DFT results

Compound & Symmetry & System & Method & Remark & net magnetization [μ_B/atom] \\
\hline
FeTi2Si2 & P4/mbm & +1.5% biaxial strain in the (100) plane & r²SCAN & - & 0.38 \\
nickel molybdate & Cmcm & up-up-down-down antiferromagnetic order & r²SCAN & - & 0.00 \\
FeCoPd6 & P4/mmm & -0.75% biaxial strain in the (001) plane & r²SCAN & - & 0.96 \\
Mg$_4$CuO$_5$ & Immm & - & GGA-PBEsol & - & 0.09 \\
CoNi$_5$ & P2/m & - & GGA-PBEsol & - & 0.79 \\
HfMnAu6 & C2/m & - & WC & - & 0.53 \\
alpha-oxygen & C2/m & - & MN15-L & - & 1.00 \\
BaCu$_3$O$_4$ & Cmmm & [100] axis strained uniaxially by -1.5% & GGA-PBEsol & doubtful & 0.05 \\
WCo7 & Fm-3m & +2% biaxial strain in the (001) plane & v2-sregTM & - & 1.04 \\
LaFe$_4$Al$_8$ & I4/mmm & in the ferromagnetic phase & r²SCAN & - & 0.58 \\
TiMoCo & P3m1 & - & mBEEF & - & 0.56 \\
CrFePt₆ intermetallic & P4/mmm & - & WC & - & 0.90 \\
nickel(II) tungstate & P2/c & - & MS0 & not the ground state & 0.33 \\
MnIr$_2$Sn & Fm-3m & lattice fixed to that of MnIr$_2$Ga & LDA & - & 1.15 \\
Cr$_4$PdAlS$_8$ & F-43m & magnetic configuration: parallel & GGA-PBEsol & - & 0.79 \\
Co$_2$IrNi$_3$Ga$_2$ & P-4m2 & under biaxial strain of +0.75% in the (001) plane & GGA-PBEsol & - & 0.53 \\